- SrCa2YAu4 (R-3m): r²SCAN mean Bader basin volume (Sr) 18.8 Å³, mean Bader basin volume (Ca) 13.9 Å³, mean Bader basin volume (Y) 15.7 Å³, mean Bader basin volume (Au) 33.0 Å³
- KCaCrBr6 (P-31c): r²SCAN+U+rVV10 magnetisation 0.12 T
- SrPt2Al9 (I4_1/amd): r²SCAN calculated band gap 0.00 eV
- Cs3Ag2BaBr9 (P-3m1): r²SCAN+rVV10 states at the Fermi level 0.30 per eV per atom
- Zr2Ti4Co3N3 (C2/c): r²SCAN volume 12.5 Å³ per atom
- MgZnNiF6 (P-31c): r²SCAN+U shifted to the HSE06 gap onset of direct absorption at 1 per μm 6.59 eV, calculated onset above band gap 0.06 eV, onset of direct absorption at 10 per μm 7.26 eV, direct absorption at 589 nm 0.00 per μm, efficiency of an ideal solar cell 0.5 μm thick by direct absorption 0.0 %
- BaPtAuAl5 (Imm2): r²SCAN bulk modulus 81 GPa
- NaZn2InCl6 (C2/c): r²SCAN+rVV10 quadrupole coupling size (Zn) 9.85 MHz, highest NQR line (Zn) 2.65 MHz, field gradient Vzz (In) 3.02 ×10²¹ V/m², field gradient's asymmetry (In) 0.79, quadrupole coupling size (In) 56.3 MHz, highest NQR line (In) 8.89 MHz
- C6H13Cl2CoN5O4 (P-1): r²SCAN+rVV10 mean electron effective mass 14.00 electron masses
- La2YRu (Cmcm): r²SCAN states at the Fermi level per eV per atom of its element (La 5d) 0.70, states at the Fermi level per eV per atom of its element (La 4f) 0.079, states at the Fermi level per eV per atom of its element (Y 4d) 0.60, states at the Fermi level per eV per atom of its element (Ru 4d) 0.34
- MgTiCoPt (F-43m): r²SCAN plasma frequency 3.48 eV, rms Fermi velocity 4.54 ×10⁵ m/s, resistivity times mean free path 18.9 ×10⁻¹⁶ Ω m²
- Sr3GeN (Pm-3m): r²SCAN+rVV10 mean Bader basin volume (Sr) 20.7 Å³, mean Bader basin volume (Ge) 52.6 Å³, mean Bader basin volume (N) 20.1 Å³
- Sr2La2MgRu3O12 (P1): r²SCAN nearest neighbours (Ru–O) 1.94 Å, nearest neighbours (Mg–O) 2.04 Å, nearest neighbours (La–O) 2.42 Å, nearest neighbours (Sr–O) 2.47 Å
- La2AlSn (P2_1/m): r²SCAN states at the Fermi level per eV per atom of its element (La 5d) 0.65, states at the Fermi level per eV per atom of its element (La 4f) 0.047, states at the Fermi level per eV per atom of its element (Al 3p) 0.16, states at the Fermi level per eV per atom of its element (Sn 5s) 0.007, states at the Fermi level per eV per atom of its element (Sn 5p) 0.10
- Y2RhCu3Ge4 (P-4m2): r²SCAN colour CIELAB (L*) 77, colour CIELAB (a*) 2, colour CIELAB (b*) -1, colour CIELAB (C*) 2
- Lu5Si3C (P6_3/mcm): r²SCAN interband ε2 (0.5 eV) 35, interband ε2 (0.75 eV) 21, interband ε2 (1 eV) 21, interband ε2 (1.25 eV) 30, interband ε2 (1.5 eV) 18, interband ε2 (2 eV) 13
- CrMnCo2 (I4/mmm): r²SCAN unscreened plasma energy of free electrons 3.07 eV, least unscreened plasma energy over polarisations 1.50 eV, lowest plasmon 12.36 eV, sunlight absorbed by an opaque piece 40 %, daylight through a 10 nm film 13 %, width of hyperbolic range 0.00 eV
- SrPdAuGa2 (P4/nmm): r²SCAN reflectance (450 nm) 69 %, reflectance (550 nm) 74 %, reflectance (633 nm) 73 %, reflectance (650 nm) 72 %
- BaMg2F8 (C2/m): r²SCAN density 4.19 g/cm³
- KTl2NdI6 (R3): r²SCAN+rVV10 nearest neighbours (Nd–I) 3.11 Å, nearest neighbours (K–I) 3.39 Å, nearest neighbours (Tl–I) 3.44 Å
- Cs2Pb2S3 (P2_1/c): r²SCAN shifted to the HSE06 gap + spin-orbit coupling refractive index at long wavelengths 2.42, electronic permittivity 5.87, refractive index at 589 nm 2.91, birefringence at long wavelengths 0.290, birefringence at 589 nm 0.626, onset of direct absorption at 1 per μm 1.97 eV
- Tl2CuPaSe4 (P2/m): r²SCAN+rVV10 nearest neighbours (Cu–Se) 2.54 Å, nearest neighbours (Pa–Se) 2.68 Å, nearest neighbours (Tl–Se) 3.21 Å
- Sr2Au4In3Sn (P-4m2): r²SCAN mean Bader basin volume (Sr) 20.7 Å³, mean Bader basin volume (Au) 29.4 Å³, mean Bader basin volume (In) 22.3 Å³, mean Bader basin volume (Sn) 25.4 Å³
- Ru3Ge7 (Im-3m): r²SCAN (remark: metallic, and in good metals electrons carry most of the heat) bulk over shear modulus 4.81, longitudinal sound speed 4.78 km/s, transverse sound speed 1.93 km/s, mean sound speed 2.18 km/s, Debye temperature 256 K, minimum lattice thermal conductivity 0.75 W/(m K)